compound	symmetry	case	functional	result
scandium indium nitride (Sc₃InN₄)	#12	under biaxial strain of +1.6% in the (100) plane	DFT-PBE	distance from In to its farthest first-shell neighbor 2.370 Å; ε_zz (z normal to the (100) plane) -0.734 %
In3GaN4	Cm	-1.2% biaxial strain in the (001) plane	DFT-PBE	distance from In to its farthest first-shell neighbor 2.218 Å; ε_zz (z normal to the (001) plane) 1.047 %
InGa₃PAs₃	#6	uniaxial [010] strain of -2.25%	DFT-PBEsol	distance from In to its farthest first-shell neighbor 2.580 Å; mean transverse strain ε_trans 0.539 %
In₄S₃Se₃	#10	under biaxial strain of -1.5% in the (001) plane	r²SCAN+D3(BJ)	distance from In to its farthest first-shell neighbor 2.887 Å; ε_zz (z normal to the (001) plane) 1.132 %
In₇P₃Sb₄	#44	uniaxial [100] strain of +1%	DFT-PBE	distance from In to its farthest first-shell neighbor 2.839 Å; mean transverse strain ε_trans -0.281 %
ScInYGaN₄	#10	uniaxial [100] strain of +1.6%	DFT-PBEsol	distance from In to its farthest first-shell neighbor 2.437 Å; mean transverse strain ε_trans -0.317 %
scandium cadmium indium oxide (ScCdInO₄)	#74	uniaxial [100] strain of +3%	DFT-PBE	distance from In to its farthest first-shell neighbor 2.223 Å; mean transverse strain ε_trans -0.944 %
Ag-Cu-In compound Ag₃CuIn₈	#21	-	DFT-r2SCAN	distance from In to its farthest first-shell neighbor 3.763 Å
In2Ga3Al3N8	Pm	-0.5% biaxial strain in the (100) plane	DFT-PBEsol	distance from In to its farthest first-shell neighbor 2.148 Å; ε_zz (z normal to the (100) plane) 0.422 %
InGa2PSb2	Imm2	+0.8% uniaxial strain along [100]	DFT-PBEsol	distance from In to its farthest first-shell neighbor 2.774 Å; mean transverse strain ε_trans -0.199 %
In2AlN3	Cmc21	at 5 GPa	DFT-PBE	distance from In to its farthest first-shell neighbor 2.188 Å; volume change -3.194 %
indium gallium aluminum phosphide (InGaAl₃P₅)	#44	under biaxial strain of -2.4% in the (010) plane	DFT-PBEsol	distance from In to its farthest first-shell neighbor 2.491 Å; ε_zz (z normal to the (010) plane) 1.731 %
Cu-In compound CuIn₂	#38	under 0.5 GPa	DFT-PBEsol	distance from In to its farthest first-shell neighbor 3.293 Å; volume change -0.893 %
scandium indium nitride (Sc₅InN₆)	#65	under biaxial strain of +0.75% in the (100) plane	DFT-PBE	distance from In to its farthest first-shell neighbor 2.378 Å; ε_zz (z normal to the (100) plane) -0.473 %
scandium indium aluminum nitride (Sc₂InAlN₄)	#12	uniaxial [100] strain of +1.6%	DFT-PBE	distance from In to its farthest first-shell neighbor 2.323 Å; mean transverse strain ε_trans -0.288 %
In₅GaP₂Sb₄	#8	under biaxial strain of +1% in the (001) plane	DFT-PBE	distance from In to its farthest first-shell neighbor 2.913 Å; ε_zz (z normal to the (001) plane) -0.622 %
indium aluminum oxide (InAl₃O₆)	#8	under biaxial strain of -1.6% in the (001) plane	DFT-PBEsol	distance from In to its farthest first-shell neighbor 2.105 Å; ε_zz (z normal to the (001) plane) 1.506 %
In7GaAs8	Pm	-1.5% biaxial strain in the (001) plane	DFT (LDA)	distance from In to its farthest first-shell neighbor 2.624 Å; ε_zz (z normal to the (001) plane) 0.941 %
copper indium aluminum oxide (CuIn₂Al₃O₈)	#8	under biaxial strain of +0.8% in the (001) plane	DFT-PBE	distance from In to its farthest first-shell neighbor 2.325 Å; ε_zz (z normal to the (001) plane) -0.848 %
Ca2In2O5	Ima2	-0.5% biaxial strain in the (001) plane	DFT-PBE	distance from In to its farthest first-shell neighbor 2.272 Å; ε_zz (z normal to the (001) plane) 0.343 %
Sc5AlIn2N8	P2	-1.5% biaxial strain in the (001) plane	DFT-PBEsol	distance from In to its farthest first-shell neighbor 2.396 Å; ε_zz (z normal to the (001) plane) 0.716 %
cadmium indium vanadium oxide (Cd₂InVO₆)	#12	uniaxial [001] strain of -1%	DFT-PBEsol	distance from In to its farthest first-shell neighbor 2.210 Å; mean transverse strain ε_trans 0.388 %
InSbSeTe₂	#44	-	DFT-PBEsol	distance from In to its farthest first-shell neighbor 3.165 Å
In2TeSe	Cm	-2.4% biaxial strain in the (001) plane	PBE+D3(BJ)	distance from In to its farthest first-shell neighbor 2.828 Å; ε_zz (z normal to the (001) plane) 1.804 %